Within PBEsol, hexagonal MgCu3Ga2 (P6_3/mmc, no. 194) is found to have a frequency of the lowest Γ-point optical mode (negative values denote imaginary frequencies) of 46.41 cm^-1.

tetragonal MgSc3Au2 (P4/mmm, no. 123) was studied in PBEsol, where its frequency of the lowest Γ-point optical mode (negative values denote imaginary frequencies) equals 50.33 cm^-1.

Within PBEsol, tetragonal Nb2MnPd (P4/mmm, no. 123) is found to have a frequency of the lowest Γ-point optical mode (negative values denote imaginary frequencies) of 96.14 cm^-1.

Within MACE-MPA-0 (machine-learned potential), tetragonal RuNi4Al5 (P4/m, no. 83) is found to have a frequency of the lowest Γ-point optical mode (negative values denote imaginary frequencies) of 126.4 cm^-1.

Within PBEsol, orthorhombic ordered Cd0.2Zn0.8Se0.8Te0.2 (Imm2, no. 44) is found to have a frequency of the lowest Γ-point optical mode (negative values denote imaginary frequencies) of 34.76 cm^-1.

Within PET-MAD-S 1.6 (machine-learned potential), trigonal Ba7Sr4Ca (P-3m1, no. 164) is found to have a frequency of the lowest Γ-point optical mode (negative values denote imaginary frequencies) of 21.02 cm^-1.

tetragonal ordered Ba0.5Sr0.5MgBi2 (I4mm, no. 107) was studied in MACE-MPA-0 (machine-learned potential), where its frequency of the lowest Γ-point optical mode (negative values denote imaginary frequencies) equals -38.85 cm^-1.

rhombohedral Zr2PS2 (R-3m, no. 166) was studied in LDA, where its frequency of the lowest Γ-point optical mode (negative values denote imaginary frequencies) equals 106.4 cm^-1.